{"formula": "MnB4", "sg": "Pnnm", "case": "spins ferromagnetic", "xc": "LDA", "density of electronic states g(E) within roughly 0.4 eV on either side of the Fermi level [states/eV per atom]": 0.280, "spin polarisation near the Fermi level [%]": 3.18, "max. atomic spin moment m_s [μ_B]": 0.401}
{"formula": "Pb₂TiSnO₆", "sg": "Pmm2, #25", "case": "biaxial ε_∥ = -0.75%, (001) plane", "xc": "PBEsol", "lattice parameter a [Å]": 3.968, "b-axis lattice constant [Å]": 7.876, "cell length c [Å]": 4.191, "density [g cm⁻³]": 8.583, "mean nearest-neighbour distance [Å]": 2.044, "minimum distance from Ti to its nearest neighbors [Å]": 1.772}
{"formula": "Ag₂MnGeSe₄", "sg": "I-42m, #121", "case": "lattice fixed to that of Ag₂MnGeTe₄", "xc": "PBE", "max. atomic spin moment m_s [μ_B]": 4.689}
{"formula": "D03 Fe3Ga", "sg": "Fm-3m", "xc": "PBE", "remark": "doubtful: it includes the strain energy of another functional's geometry", "E_f [eV atom⁻¹]": -0.03}
{"formula": "Re2MoO9", "sg": "P4/mmm", "xc": "LDA", "density of electronic states g(E) within roughly 0.4 eV on either side of the Fermi level [states/eV per atom]": 0.176}
{"formula": "MgSn5O6", "sg": "P4mm", "case": "+0.8% biaxial strain in the (001) plane", "xc": "MS2", "average electron effective mass [m0]": 0.35}
{"formula": "Zn₃InPAs₂", "sg": "P-6m2, #187", "xc": "PET-OMAD-S (machine-learned potential)", "min. optical phonon freq. at Γ (imag. as negative) [cm⁻¹]": -58.60}
{"formula": "Ba₃Sn₂As₄", "sg": "P2₁/c, #14", "case": "+3.6% strain applied along the [001] axis", "xc": "HSE06@PBE", "remark": "doubtful: the k-points may have missed a band edge, or a crossing of bands", "calculated band-gap energy [eV]": 1.27}